Relaxed structures from a DFT study of the C vacancy at the C core of the basal 90° Shockley partial in SiC (P63mc)

They can include metastable forms and reference structures, such as a clean host or a free molecule. Learned potentials proposed many of the starting structures, and made any amorphous part.

The defect in the dipole's cell (C447Si448, charge +1, net moment 1 μB), relaxed in r2SCAN:
895
Lattice="19.5304 -20.1947 -1.4829 17.7455 20.1947 1.5496 0 0 12.3107" pbc="T T T"
C 7.032 -2.952 -0.082
Si 5.334 -2.248 -0.082
C 19.096 -17.971 -0.024
Si 20.896 -17.345 -0.02
C 20.979 -15.451 0
C 15.685 -15.424 -0.009
Si 17.462 -14.8 -0.002
Si 22.772 -14.826 0.009
C 17.497 -12.908 0.016
C 22.812 -12.921 0.029
Si 15.736 -12.274 0.015
Si 21.04 -12.287 0.025
C 10.428 -10.407 0.019
C 15.736 -10.397 0.03
C 21.052 -10.391 0.04
Si 13.964 -9.776 0.029
Si 19.273 -9.761 0.039
C 8.652 -7.934 0.002
C 13.945 -7.9 0.043
Si 10.42 -7.331 0.023
C 10.412 -5.472 0.037
C 31.812 -5.319 0.029
Si 6.949 -4.824 -0.034
Si 28.183 -4.594 0.038
C 33.73 -2.811 -0.001
C 28.175 -2.619 0.007
Si 31.962 -2.156 -0.017
Si 26.386 -12.317 0.051
C 26.399 -10.399 0.054
Si 24.619 -9.751 0.05
C 19.254 -7.865 0.055
C 24.617 -7.833 0.063
C 29.973 -7.831 0.052
Si 15.7 -7.26 0.052
Si 21.025 -7.233 0.062
Si 26.4 -7.186 0.065
C 15.65 -5.378 0.073
C 20.973 -5.34 0.08
C 26.386 -5.261 0.077
Si 12.146 -4.81 0.073
Si 17.396 -4.729 0.079
Si 22.741 -4.696 0.088
C 12.09 -2.931 0.118
C 17.278 -2.837 0.1
C 22.628 -2.799 0.115
Si 15.476 -2.223 0.102
Si 20.797 -2.189 0.108
Si 26.251 -2.099 0.124
C 15.213 -0.342 0.118
C 20.584 -0.304 0.126
Si 13.335 0.251 0.137
Si 18.768 0.321 0.113
Si 10.336 -2.369 0.153
Si 24.06 0.387 0.177
C 25.931 -0.217 0.285
C 9.807 -0.559 0.515
C 8.265 -0.553 1.164
C 29.618 -0.201 1.33
C 2.906 -0.316 1.441
Si 4.72 0.299 1.413
Si 31.423 0.392 1.447
Si 18.243 -17.332 1.517
C 23.649 -15.468 1.547
C 18.324 -15.442 1.534
Si 14.833 -14.772 1.533
Si 20.108 -14.812 1.541
Si 7.769 -7.337 1.537
C 7.783 -5.481 1.521
C 4.438 -2.873 1.464
C 30.998 -2.762 1.536
Si 7.881 -2.384 1.464
Si 2.711 -2.212 1.466
Si 34.668 -2.188 1.533
Si 29.21 -2.07 1.51
C 34.871 -0.293 1.497
Si 36.679 0.333 1.512
C 4.916 2.19 1.46
C 31.582 2.277 1.507
Si 6.752 2.783 1.476
Si 33.361 2.886 1.521
Si 28.162 3.034 1.544
C 6.807 4.685 1.513
C 28.177 4.875 1.544
Si 29.947 5.459 1.545
C 12.205 9.77 1.55
Si 10.429 10.43 1.544
Si 15.775 10.402 1.549
C 15.801 12.306 1.531
C 21.107 12.291 1.536
Si 17.587 12.931 1.529
Si 22.879 12.902 1.537
Si 12.243 12.968 1.529
C 17.647 14.825 1.51
C 22.921 14.779 1.515
Si 14.1 15.481 1.507
Si 19.439 15.454 1.507
C 19.555 17.352 1.48
Si 17.81 17.995 1.479
C 14.855 -12.892 1.551
C 20.149 -12.913 1.56
C 25.485 -12.943 1.585
Si 13.091 -12.265 1.551
Si 18.382 -12.283 1.559
Si 23.71 -12.295 1.574
C 13.087 -10.401 1.564
C 18.389 -10.395 1.574
C 23.725 -10.389 1.586
Si 11.313 -9.795 1.559
Si 16.615 -9.765 1.573
Si 21.943 -9.756 1.583
Si 27.292 -9.753 1.596
C 11.302 -7.932 1.563
C 16.592 -7.877 1.588
C 21.931 -7.851 1.598
C 27.297 -7.823 1.601
Si 13.058 -7.295 1.582
Si 18.355 -7.244 1.595
Si 23.709 -7.213 1.604
Si 29.081 -7.18 1.591
C 13.025 -5.424 1.605
C 18.301 -5.357 1.614
C 23.67 -5.311 1.621
C 29.095 -5.242 1.579
Si 9.546 -4.904 1.59
Si 14.758 -4.754 1.615
Si 20.057 -4.715 1.621
Si 25.449 -4.651 1.626
Si 30.927 -4.668 1.567
C 9.556 -3.077 1.648
C 14.656 -2.863 1.644
C 19.939 -2.821 1.642
Si 18.126 -2.203 1.637
C 17.912 -0.318 1.646
Si 16.083 0.302 1.649
C 10.494 2.091 1.649
C 15.927 2.195 1.629
C 21.253 2.231 1.634
C 26.432 2.393 1.641
Si 12.29 2.761 1.633
Si 17.692 2.833 1.624
Si 22.986 2.884 1.64
C 12.23 4.664 1.597
C 17.609 4.722 1.602
C 22.922 4.765 1.604
Si 8.618 5.282 1.567
Si 14.013 5.322 1.596
Si 19.373 5.365 1.6
Si 24.662 5.439 1.593
C 8.633 7.214 1.556
C 13.989 7.231 1.575
C 19.337 7.258 1.579
C 24.644 7.307 1.574
C 29.952 7.325 1.559
Si 12.201 7.854 1.566
Si 17.555 7.876 1.574
Si 22.869 7.903 1.575
Si 28.179 7.931 1.561
C 17.55 9.769 1.555
C 22.86 9.776 1.559
Si 21.091 10.404 1.555
Si 26.399 10.396 1.562
C 25.363 -2.744 1.657
Si 12.871 -2.263 1.664
Si 23.497 -2.162 1.656
C 12.552 -0.385 1.74
C 23.25 -0.279 1.7
Si 21.428 0.342 1.662
Si 10.691 0.198 1.896
Si 26.639 0.556 1.9
Si 7.479 0.21 2.79
Si 28.839 0.556 2.838
C 5.607 -0.355 2.91
C 7.008 -2.977 3.01
Si 5.331 -2.249 2.994
C 32.236 -0.266 2.991
Si 2.06 0.323 2.985
Si 34.038 0.349 3.034
C 7.672 2.109 2.994
C 2.229 2.214 3.001
Si 4.043 2.831 3.002
C 14.977 14.839 3.049
Si 22.075 15.427 3.049
Si 16.781 15.463 3.046
C 16.894 17.363 3.023
C 19.096 -17.97 3.056
Si 20.895 -17.344 3.06
C 20.978 -15.45 3.078
C 15.686 -15.424 3.068
Si 17.461 -14.8 3.076
Si 22.771 -14.825 3.087
C 17.498 -12.908 3.094
C 22.811 -12.92 3.107
Si 15.736 -12.274 3.093
Si 21.04 -12.286 3.103
Si 26.387 -12.317 3.129
C 10.429 -10.407 3.096
C 15.736 -10.397 3.108
C 21.052 -10.391 3.118
C 26.399 -10.399 3.132
Si 13.964 -9.777 3.106
Si 19.273 -9.761 3.116
Si 24.62 -9.75 3.128
C 8.649 -7.943 3.081
C 13.945 -7.901 3.119
C 19.254 -7.865 3.132
C 24.617 -7.832 3.14
C 29.974 -7.83 3.13
Si 10.423 -7.351 3.106
Si 15.701 -7.261 3.128
Si 21.025 -7.232 3.139
Si 26.401 -7.183 3.143
C 10.417 -5.505 3.124
C 15.652 -5.379 3.148
C 31.814 -5.321 3.108
Si 6.937 -4.847 3.05
Si 12.145 -4.82 3.148
Si 28.181 -4.585 3.115
C 33.736 -2.814 3.078
C 28.172 -2.604 3.082
Si 31.97 -2.156 3.063
C 34.201 2.239 3.057
C 29.011 2.401 3.052
Si 9.536 2.692 3.147
Si 30.769 2.951 3.056
C 9.522 4.624 3.123
C 14.932 4.704 3.14
C 20.274 4.739 3.143
C 25.544 4.838 3.133
C 30.81 4.82 3.077
Si 5.923 5.337 3.05
Si 11.316 5.289 3.13
Si 16.705 5.35 3.137
Si 22.027 5.387 3.139
Si 27.298 5.477 3.093
C 11.308 7.213 3.109
C 16.67 7.249 3.117
C 21.996 7.273 3.117
C 27.294 7.334 3.099
Si 9.529 7.857 3.096
Si 14.882 7.867 3.111
Si 20.218 7.887 3.115
Si 25.519 7.923 3.11
C 9.536 9.783 3.084
C 14.881 9.768 3.092
C 20.209 9.77 3.096
C 25.513 9.783 3.102
Si 13.104 10.409 3.086
Si 18.438 10.403 3.091
Si 23.739 10.396 3.098
C 13.127 12.324 3.07
C 18.46 12.3 3.071
C 23.743 12.268 3.081
Si 14.921 12.94 3.067
Si 20.237 12.921 3.071
C 20.293 14.81 3.051
C 20.974 -5.339 3.156
C 26.386 -5.258 3.155
Si 17.399 -4.73 3.155
Si 22.742 -4.695 3.165
C 12.088 -2.937 3.191
C 17.286 -2.838 3.176
C 22.63 -2.798 3.189
Si 10.324 -2.403 3.216
Si 15.489 -2.223 3.181
Si 20.799 -2.188 3.181
Si 26.23 -2.08 3.205
C 15.255 -0.339 3.204
C 20.587 -0.304 3.194
Si 13.425 0.274 3.242
Si 18.771 0.322 3.181
C 13.24 2.165 3.181
C 18.604 2.214 3.166
C 23.867 2.263 3.183
Si 15.014 2.812 3.167
Si 20.353 2.853 3.168
Si 25.565 2.98 3.176
Si 24.051 0.373 3.265
C 25.845 -0.222 3.371
C 9.897 -0.572 3.534
C 8.312 -0.553 4.214
C 29.624 -0.197 4.394
C 4.439 -2.87 4.545
Si 7.896 -2.386 4.528
Si 2.714 -2.211 4.545
C 2.928 -0.316 4.513
Si 4.76 0.296 4.477
Si 31.414 0.387 4.516
C 4.93 2.186 4.531
Si 6.772 2.768 4.54
C 17.996 19.891 4.538
Si 18.241 -17.332 4.595
C 23.651 -15.47 4.622
C 18.324 -15.441 4.612
Si 14.832 -14.774 4.609
Si 20.107 -14.811 4.619
C 14.855 -12.894 4.628
C 20.149 -12.913 4.638
Si 13.092 -12.268 4.628
Si 18.382 -12.283 4.636
C 13.088 -10.404 4.641
Si 11.314 -9.801 4.639
Si 16.615 -9.766 4.65
C 11.305 -7.941 4.646
Si 7.768 -7.343 4.616
C 7.783 -5.489 4.602
Si 30.926 -4.666 4.644
C 30.999 -2.762 4.613
Si 34.671 -2.189 4.612
Si 29.211 -2.057 4.583
C 34.875 -0.293 4.579
Si 36.68 0.333 4.594
C 31.585 2.275 4.583
Si 33.36 2.884 4.598
Si 28.164 3.029 4.609
C 6.814 4.676 4.586
C 28.176 4.874 4.62
Si 8.624 5.278 4.646
Si 29.947 5.458 4.62
C 8.634 7.213 4.636
C 29.953 7.324 4.636
Si 12.202 7.856 4.646
Si 28.18 7.931 4.638
C 12.206 9.771 4.628
C 17.551 9.77 4.634
C 22.857 9.773 4.639
Si 10.43 10.431 4.622
Si 15.776 10.403 4.628
Si 21.089 10.401 4.633
Si 26.398 10.39 4.641
C 15.801 12.307 4.609
C 21.102 12.287 4.614
Si 17.586 12.93 4.608
Si 22.873 12.893 4.616
Si 12.244 12.968 4.608
C 17.646 14.824 4.589
C 22.911 14.768 4.596
Si 14.102 15.48 4.585
Si 19.438 15.453 4.586
C 19.554 17.35 4.561
Si 17.81 17.994 4.56
C 25.485 -12.945 4.66
Si 23.71 -12.295 4.651
C 18.389 -10.395 4.651
C 23.725 -10.39 4.663
Si 21.942 -9.756 4.661
Si 27.292 -9.752 4.673
C 16.593 -7.878 4.664
C 21.93 -7.851 4.675
C 27.297 -7.822 4.678
Si 13.06 -7.3 4.659
Si 18.356 -7.245 4.672
Si 23.708 -7.212 4.681
Si 29.081 -7.178 4.668
C 13.029 -5.429 4.679
C 18.304 -5.358 4.69
C 23.668 -5.311 4.699
C 29.094 -5.24 4.655
Si 9.548 -4.92 4.665
Si 14.762 -4.757 4.69
Si 20.06 -4.716 4.698
Si 25.447 -4.65 4.704
C 9.56 -3.095 4.717
C 14.666 -2.866 4.717
C 19.946 -2.822 4.717
C 25.354 -2.748 4.738
Si 12.883 -2.266 4.732
Si 18.138 -2.204 4.713
Si 23.489 -2.159 4.736
C 17.935 -0.319 4.723
Si 16.122 0.306 4.728
Si 21.416 0.34 4.744
C 10.512 2.079 4.727
C 15.939 2.198 4.709
C 21.246 2.231 4.713
C 26.429 2.393 4.712
Si 12.305 2.763 4.715
Si 17.699 2.836 4.704
Si 22.981 2.882 4.715
C 12.235 4.665 4.676
C 17.614 4.724 4.681
C 22.919 4.765 4.683
Si 14.018 5.325 4.674
Si 19.376 5.366 4.678
Si 24.659 5.441 4.67
C 13.99 7.233 4.653
C 19.339 7.259 4.657
C 24.643 7.309 4.652
Si 17.557 7.878 4.653
Si 22.867 7.902 4.654
C 12.594 -0.384 4.81
C 23.219 -0.279 4.783
Si 10.724 0.183 4.959
Si 26.622 0.548 4.953
Si 7.512 0.211 5.876
Si 28.829 0.55 5.89
C 5.635 -0.355 5.987
C 19.095 -17.97 6.133
Si 20.896 -17.344 6.135
C 15.685 -15.425 6.146
Si 6.945 -4.837 6.128
C 7.026 -2.961 6.087
Si 5.342 -2.245 6.07
Si 31.968 -2.155 6.139
C 32.234 -0.265 6.067
Si 2.075 0.322 6.06
Si 34.033 0.349 6.111
C 7.682 2.104 6.068
C 2.234 2.214 6.077
C 34.2 2.239 6.135
C 29.006 2.396 6.124
Si 4.05 2.828 6.075
Si 30.766 2.948 6.127
Si 5.925 5.333 6.123
C 13.128 12.324 6.149
Si 14.922 12.939 6.146
Si 20.237 12.921 6.15
C 14.977 14.838 6.128
C 20.293 14.81 6.13
Si 22.074 15.428 6.128
Si 16.781 15.463 6.125
C 16.895 17.362 6.103
C 20.978 -15.451 6.155
Si 17.461 -14.801 6.153
Si 22.772 -14.826 6.163
C 17.497 -12.909 6.171
C 22.812 -12.921 6.184
Si 15.736 -12.275 6.17
Si 21.04 -12.287 6.181
Si 26.387 -12.317 6.205
C 10.429 -10.409 6.176
C 15.737 -10.398 6.185
C 21.052 -10.392 6.196
C 26.399 -10.399 6.209
Si 13.965 -9.779 6.183
Si 19.273 -9.761 6.194
Si 24.619 -9.75 6.206
C 8.651 -7.941 6.162
C 13.947 -7.904 6.196
C 19.253 -7.865 6.21
C 24.617 -7.832 6.218
C 29.974 -7.83 6.207
Si 10.425 -7.352 6.186
Si 15.703 -7.264 6.205
Si 21.025 -7.233 6.217
Si 26.4 -7.183 6.22
C 10.421 -5.505 6.204
C 15.658 -5.383 6.223
C 20.973 -5.34 6.235
C 26.385 -5.259 6.232
C 31.813 -5.321 6.185
Si 12.152 -4.826 6.22
Si 17.404 -4.732 6.232
Si 22.74 -4.696 6.243
Si 28.18 -4.583 6.191
C 17.299 -2.84 6.25
C 33.734 -2.814 6.155
C 28.169 -2.604 6.157
C 18.603 2.213 6.249
Si 9.546 2.661 6.228
Si 15.021 2.813 6.247
Si 20.352 2.853 6.247
Si 25.563 2.98 6.243
C 9.528 4.607 6.204
C 14.934 4.704 6.218
C 20.274 4.739 6.223
C 25.543 4.838 6.21
C 30.809 4.818 6.153
Si 11.317 5.282 6.208
Si 16.707 5.35 6.216
Si 22.026 5.387 6.218
Si 27.297 5.476 6.168
C 11.308 7.209 6.187
C 16.67 7.249 6.195
C 21.996 7.272 6.197
C 27.294 7.334 6.176
Si 9.53 7.859 6.173
Si 14.882 7.865 6.19
Si 20.218 7.886 6.194
Si 25.519 7.922 6.188
C 9.537 9.783 6.162
C 14.882 9.767 6.171
C 20.208 9.77 6.176
C 25.512 9.781 6.182
Si 13.105 10.409 6.165
Si 18.438 10.403 6.17
Si 23.738 10.394 6.176
C 18.459 12.3 6.151
C 23.741 12.266 6.159
C 12.102 -2.945 6.257
C 22.626 -2.8 6.27
Si 10.336 -2.422 6.263
Si 15.509 -2.226 6.251
Si 20.797 -2.188 6.262
Si 26.226 -2.08 6.279
C 15.291 -0.341 6.271
C 20.579 -0.304 6.28
Si 13.477 0.271 6.301
Si 18.77 0.321 6.268
Si 24.04 0.372 6.335
C 13.251 2.159 6.26
C 23.864 2.263 6.259
C 25.834 -0.222 6.44
C 9.933 -0.592 6.572
C 8.366 -0.536 7.316
C 29.617 -0.199 7.463
C 4.451 -2.864 7.623
Si 7.916 -2.363 7.607
Si 2.722 -2.21 7.623
C 2.942 -0.315 7.591
Si 4.781 0.297 7.556
Si 31.405 0.388 7.585
C 4.934 2.187 7.605
Si 6.77 2.77 7.612
C 19.557 17.352 7.641
Si 17.812 17.995 7.638
C 18.003 19.892 7.617
Si 18.24 -17.332 7.672
C 23.651 -15.47 7.698
C 18.323 -15.442 7.69
Si 14.831 -14.774 7.686
Si 20.107 -14.812 7.696
C 14.855 -12.894 7.706
C 20.149 -12.914 7.715
C 25.485 -12.945 7.737
Si 13.091 -12.267 7.706
Si 18.382 -12.283 7.714
Si 23.71 -12.296 7.728
C 13.088 -10.403 7.72
C 18.389 -10.395 7.73
C 23.725 -10.39 7.74
Si 11.315 -9.799 7.718
Si 16.615 -9.766 7.728
Si 21.942 -9.756 7.739
C 11.306 -7.938 7.727
C 16.592 -7.878 7.744
Si 7.772 -7.331 7.695
Si 13.062 -7.301 7.737
Si 29.081 -7.179 7.744
C 7.79 -5.471 7.683
C 29.093 -5.241 7.731
Si 9.558 -4.907 7.745
Si 30.925 -4.667 7.72
C 30.995 -2.763 7.689
Si 34.667 -2.188 7.689
Si 29.207 -2.06 7.656
C 34.865 -0.292 7.659
Si 36.677 0.334 7.67
C 31.582 2.274 7.659
Si 33.358 2.884 7.673
Si 28.163 3.03 7.676
C 6.814 4.678 7.658
C 28.176 4.874 7.696
Si 8.622 5.283 7.716
Si 24.66 5.44 7.747
Si 29.947 5.457 7.695
C 8.633 7.215 7.71
C 13.988 7.227 7.73
C 19.338 7.258 7.737
C 24.643 7.308 7.732
C 29.953 7.324 7.714
Si 12.201 7.853 7.723
Si 17.555 7.877 7.732
Si 22.868 7.902 7.733
Si 28.18 7.93 7.717
C 12.206 9.77 7.706
C 17.551 9.769 7.713
C 22.858 9.773 7.718
Si 10.43 10.43 7.699
Si 15.776 10.402 7.707
Si 21.09 10.402 7.712
Si 26.398 10.39 7.72
C 15.801 12.306 7.688
C 21.104 12.289 7.692
Si 17.587 12.93 7.687
Si 22.876 12.897 7.693
Si 12.243 12.968 7.685
C 17.647 14.824 7.668
C 22.917 14.775 7.674
Si 14.101 15.48 7.663
Si 19.44 15.454 7.665
Si 27.292 -9.753 7.75
C 21.93 -7.852 7.753
C 27.297 -7.823 7.756
Si 18.356 -7.245 7.751
Si 23.708 -7.213 7.759
C 13.036 -5.431 7.754
C 18.302 -5.358 7.77
C 23.668 -5.312 7.777
Si 14.773 -4.765 7.765
Si 20.059 -4.716 7.778
Si 25.446 -4.652 7.78
C 9.578 -3.077 7.783
C 14.695 -2.878 7.785
C 19.943 -2.822 7.8
C 25.353 -2.749 7.815
Si 12.93 -2.287 7.788
Si 18.134 -2.205 7.797
Si 23.487 -2.16 7.814
C 12.686 -0.411 7.841
C 17.927 -0.32 7.811
Si 16.109 0.301 7.819
Si 21.414 0.34 7.824
C 10.515 2.008 7.83
C 15.934 2.193 7.794
C 21.248 2.23 7.792
C 26.427 2.396 7.783
Si 12.302 2.734 7.797
Si 17.696 2.833 7.786
Si 22.981 2.883 7.79
C 12.229 4.646 7.753
C 17.611 4.722 7.76
C 22.92 4.765 7.761
Si 14.013 5.315 7.752
Si 19.375 5.365 7.758
C 23.218 -0.279 7.861
Si 10.858 0.029 8.001
Si 26.611 0.551 8.003
Si 28.815 0.557 8.94
Si 7.56 0.236 9.01
C 5.656 -0.347 9.075
Si 2.07 0.323 9.13
C 7.673 2.13 9.143
Si 4.049 2.828 9.149
C 19.096 -17.97 9.209
Si 20.896 -17.345 9.211
C 20.979 -15.451 9.232
C 15.683 -15.424 9.224
Si 17.461 -14.801 9.231
Si 22.772 -14.826 9.24
C 17.497 -12.909 9.249
Si 15.736 -12.275 9.248
C 8.654 -7.935 9.238
Si 6.958 -4.806 9.211
C 7.051 -2.918 9.176
C 33.728 -2.811 9.233
C 28.165 -2.61 9.233
Si 5.353 -2.234 9.151
Si 31.959 -2.158 9.217
C 32.204 -0.264 9.152
Si 34.024 0.352 9.193
C 2.234 2.214 9.152
C 34.195 2.239 9.213
C 29.004 2.395 9.195
Si 30.764 2.95 9.199
C 30.808 4.818 9.23
Si 5.925 5.333 9.198
Si 27.3 5.474 9.245
Si 9.529 7.856 9.249
C 9.537 9.782 9.239
C 14.88 9.763 9.249
Si 13.104 10.408 9.242
Si 18.439 10.404 9.248
C 13.127 12.323 9.227
C 18.462 12.301 9.229
C 23.746 12.272 9.237
Si 14.921 12.94 9.224
Si 20.24 12.924 9.228
C 14.976 14.839 9.206
C 20.298 14.813 9.208
Si 22.081 15.434 9.206
Si 16.78 15.464 9.202
C 16.892 17.363 9.18
C 22.812 -12.921 9.262
Si 21.04 -12.287 9.258
Si 26.387 -12.318 9.282
C 10.429 -10.407 9.254
C 15.737 -10.397 9.264
C 21.052 -10.392 9.274
C 26.399 -10.4 9.286
Si 13.965 -9.777 9.262
Si 19.273 -9.761 9.272
Si 24.619 -9.751 9.283
C 13.945 -7.901 9.277
C 19.253 -7.865 9.288
C 24.617 -7.833 9.295
C 29.974 -7.831 9.285
Si 10.426 -7.342 9.265
Si 15.702 -7.263 9.286
Si 21.025 -7.233 9.295
Si 26.4 -7.185 9.297
C 10.428 -5.491 9.279
C 15.654 -5.382 9.306
C 20.973 -5.34 9.313
C 26.384 -5.261 9.31
C 31.812 -5.319 9.263
Si 12.159 -4.824 9.292
Si 17.4 -4.732 9.313
Si 22.741 -4.696 9.322
Si 28.179 -4.589 9.267
C 12.137 -2.953 9.314
C 17.289 -2.84 9.334
Si 10.426 -2.312 9.251
Si 15.492 -2.229 9.341
Si 20.797 -2.189 9.343
C 13.233 2.138 9.345
C 18.604 2.212 9.328
C 23.867 2.264 9.337
Si 9.521 2.688 9.281
Si 15.007 2.8 9.33
Si 20.353 2.853 9.326
Si 25.565 2.981 9.312
C 9.52 4.62 9.265
C 14.926 4.694 9.297
C 20.274 4.738 9.301
C 25.545 4.837 9.289
Si 11.311 5.278 9.281
Si 16.7 5.345 9.295
Si 22.027 5.388 9.296
C 11.308 7.207 9.263
C 16.666 7.245 9.273
C 21.996 7.273 9.276
C 27.295 7.332 9.255
Si 14.878 7.86 9.268
Si 20.218 7.887 9.272
Si 25.52 7.923 9.267
C 20.21 9.772 9.254
C 25.513 9.783 9.261
Si 23.74 10.398 9.254
C 22.628 -2.799 9.351
Si 26.228 -2.092 9.353
C 15.258 -0.348 9.369
C 20.582 -0.304 9.362
Si 13.414 0.243 9.411
Si 18.769 0.321 9.351
Si 24.033 0.378 9.407
C 25.842 -0.224 9.505
C 8.282 -0.41 10.575
C 29.529 -0.195 10.555
Si 4.749 0.299 10.627
Si 18.242 -17.332 10.749
C 4.445 -2.864 10.695
Si 7.933 -2.284 10.705
Si 2.717 -2.21 10.696
Si 29.189 -2.077 10.741
C 2.923 -0.315 10.66
C 34.869 -0.292 10.731
Si 36.679 0.333 10.744
Si 31.399 0.404 10.676
C 4.926 2.188 10.684
C 31.572 2.281 10.739
Si 6.762 2.776 10.697
C 6.811 4.681 10.739
C 17.647 14.825 10.744
Si 14.099 15.482 10.74
Si 19.44 15.455 10.741
C 19.557 17.352 10.714
Si 17.812 17.995 10.713
C 18.001 19.892 10.689
C 23.65 -15.469 10.777
C 18.324 -15.442 10.767
Si 14.832 -14.773 10.766
Si 20.108 -14.812 10.774
C 14.854 -12.893 10.784
C 20.149 -12.914 10.793
C 25.485 -12.944 10.816
Si 13.09 -12.266 10.784
Si 18.382 -12.283 10.792
Si 23.71 -12.295 10.806
C 13.087 -10.402 10.797
C 18.389 -10.395 10.807
C 23.725 -10.39 10.818
Si 11.314 -9.796 10.795
Si 16.615 -9.766 10.806
Si 21.943 -9.756 10.816
Si 27.291 -9.754 10.828
C 11.305 -7.935 10.803
C 16.592 -7.878 10.823
C 21.93 -7.851 10.831
C 27.297 -7.824 10.833
Si 7.783 -7.316 10.769
Si 13.059 -7.294 10.817
Si 18.355 -7.245 10.829
Si 23.709 -7.213 10.837
Si 29.081 -7.181 10.822
C 7.811 -5.447 10.753
C 13.025 -5.423 10.839
C 18.301 -5.358 10.849
C 29.093 -5.243 10.809
Si 9.575 -4.839 10.799
Si 14.76 -4.757 10.847
Si 30.922 -4.666 10.798
C 9.628 -2.95 10.821
C 30.986 -2.755 10.767
Si 34.667 -2.188 10.765
C 10.408 2.032 10.85
Si 33.358 2.886 10.753
Si 28.171 3.025 10.752
C 12.209 4.63 10.829
C 17.609 4.721 10.837
C 22.921 4.766 10.839
C 28.177 4.867 10.775
Si 8.62 5.28 10.793
Si 14.001 5.304 10.829
Si 19.373 5.365 10.835
Si 24.661 5.439 10.826
Si 29.947 5.456 10.773
C 8.633 7.213 10.788
C 13.982 7.22 10.808
C 19.337 7.258 10.813
C 24.644 7.307 10.809
C 29.952 7.323 10.792
Si 12.199 7.852 10.8
Si 17.554 7.875 10.809
Si 22.869 7.904 10.811
Si 28.179 7.931 10.794
C 12.205 9.769 10.783
C 17.55 9.768 10.79
C 22.861 9.777 10.796
Si 10.429 10.429 10.777
Si 15.775 10.402 10.783
Si 21.092 10.406 10.789
Si 26.399 10.395 10.797
C 15.801 12.306 10.765
C 21.11 12.294 10.77
Si 17.587 12.931 10.763
Si 22.883 12.907 10.771
Si 12.242 12.968 10.763
C 22.929 14.788 10.752
C 23.67 -5.311 10.855
Si 20.058 -4.716 10.856
Si 25.449 -4.653 10.859
C 14.656 -2.87 10.874
C 19.94 -2.822 10.878
C 25.361 -2.746 10.896
Si 12.866 -2.271 10.884
Si 18.129 -2.204 10.876
Si 23.493 -2.162 10.894
C 12.475 -0.43 10.924
C 17.919 -0.32 10.89
C 23.238 -0.277 10.944
Si 16.095 0.299 10.898
Si 21.421 0.341 10.905
C 15.932 2.191 10.87
C 21.252 2.231 10.87
C 26.436 2.387 10.861
Si 12.255 2.704 10.862
Si 17.693 2.832 10.862
Si 22.985 2.885 10.869
Si 26.558 0.559 11.045
Si 10.18 0.125 11.06
Si 7.364 0.234 12.091
Si 28.898 0.568 12.109
C 5.55 -0.351 12.17
C 32.217 -0.263 12.219
Si 2.066 0.322 12.21
C 2.232 2.213 12.23
Si 4.045 2.829 12.231
Si 34.032 0.351 12.264
C 7.633 2.121 12.251
C 34.197 2.239 12.289
C 28.996 2.396 12.286
Si 30.77 2.953 12.289
C 30.806 4.819 12.31
Si 5.924 5.336 12.28
Si 27.301 5.475 12.325
C 11.306 7.206 12.34
C 16.666 7.245 12.35
C 27.295 7.332 12.331
Si 9.528 7.856 12.328
Si 14.878 7.862 12.343
Si 20.217 7.887 12.348
Si 25.52 7.924 12.343
C 9.536 9.782 12.317
C 14.88 9.764 12.324
C 20.21 9.772 12.33
C 25.514 9.784 12.337
Si 13.104 10.408 12.319
Si 18.439 10.404 12.324
Si 23.744 10.403 12.331
C 13.127 12.324 12.304
C 18.462 12.301 12.305
C 23.754 12.282 12.314
Si 14.921 12.94 12.3
Si 20.24 12.924 12.304
C 14.976 14.84 12.282
C 20.297 14.814 12.284
Si 22.079 15.435 12.281
Si 16.78 15.464 12.279
C 16.892 17.363 12.256
C 13.211 2.147 12.408
C 18.605 2.213 12.403
C 23.874 2.267 12.414
Si 9.5 2.679 12.382
Si 14.996 2.799 12.398
Si 20.354 2.853 12.403
Si 25.573 2.979 12.412
C 9.514 4.614 12.351
C 14.922 4.694 12.373
C 20.274 4.738 12.377
C 25.548 4.834 12.364
Si 11.309 5.278 12.36
Si 16.698 5.344 12.37
Si 22.027 5.388 12.373
C 21.996 7.273 12.352
C 17.999 19.891 13.766
